Calculated properties

At the PBEsol with a finer k-mesh on r2SCAN+rVV10 geometries level, the TaN/o-Hf0.5Zr0.5O2/TaN stack in short circuit ((001)-oriented Pca2_1 film, Ta-terminated (111) electrodes) (8 cation planes thick, ordered alloy, rock-salt TaN strained to fit the film, abrupt single-domain model, polarization counted from cubic fluorite, with 1 O added for each outermost cation at its top interface, polarized toward the top interface) (remark: not checked against measurements; an electrode reconstructed; an electrode reconstructed in the reference capacitor; includes any change in the interface's reconstruction) shows an energy change from the stoichiometric interface (relative to O2 at 0 K, uncorrected) of -4.46 eV per O added.

According to LDA on r2SCAN+rVV10 geometries, a short-circuited RuAl(110)/Hf0.5Zr0.5O2(001)/RuAl(110) capacitor with a ferroelectric Pca2_1 film (8 cation planes thick, ordered alloy, CsCl-type RuAl strained to fit the film, abrupt single-domain model, polarization counted from cubic fluorite, with 1 O added for each outermost cation at its top interface, polarized toward the top interface) (remark: not checked against measurements; includes any change in the interface's reconstruction) has an energy change from the stoichiometric interface (relative to O2 at 0 K, uncorrected) of -4.07 eV per O added.

According to RPBE on r2SCAN+rVV10 geometries, an orthorhombic (Pca2_1) ZrO2(001) ferroelectric capacitor with Mo(110) electrodes at zero bias (8 cation planes thick, bcc Mo strained to fit the film, abrupt single-domain model, polarization counted from cubic fluorite, with 1/2 O added for each outermost cation at its top interface, polarized away from the top interface) (remark: not checked against measurements; includes any change in the interface's reconstruction) has an energy change from the stoichiometric interface (relative to O2 at 0 K, uncorrected) of -3.52 eV per O added.

According to RPBE on r2SCAN+rVV10 geometries, a shorted capacitor of polar (Pca21) Hf0.5Zr0.5O2 (001) between O-ended IrO2(100) electrodes (8 cation planes thick, ordered alloy, rutile IrO2 strained to fit the film, abrupt single-domain model, polarization counted from cubic fluorite, with 1 O added for each outermost cation at its top interface, polarized toward the top interface) (remark: not checked against measurements; the reference film became distorted at an interface; includes any change in the interface's reconstruction) has an energy change from the stoichiometric interface (relative to O2 at 0 K, uncorrected) of 0.15 eV per O added.